Calculated properties

* V_O defect in the interface region of a-SiO2 on a-InGaZnO4, at a depth of 0.3 Å in amorphous SiO2 from interface 1: HSE (remark: one site in one model; a metastable level; this method missed its lab check) (+1/0) charge transition level above the VBM of amorphous InGaZnO4 2.39 eV
* N_O near the a-Al2O3/a-InGaZnO4 interface, at a depth of 6.5 Å in amorphous InGaZnO4 from interface 1: HSE (remark: one site in one model; one charge is only metastable; the glass itself may hold the carrier; includes a wider rearrangement of the stack; its depth differs with its charge; this method missed its lab check) (+1/0) charge transition level above the VBM of amorphous InGaZnO4 2.98 eV
* oxygen vacancy with incorporated hydrogen near the interface between amorphous HfO2 and the amorphous InGaZnO4 beneath it, at a depth of 1.0 Å in amorphous InGaZnO4 from interface 1: HSE (remark: one site in one model; one charge is only metastable; the passivant doesn't stay bonded at the defect; includes a wider rearrangement of the stack; its depth differs with its charge; this method missed its lab check) (+1/0) charge transition level above the VBM of amorphous InGaZnO4 4.53 eV, (+1/-1) charge transition level above the VBM of amorphous InGaZnO4 3.76 eV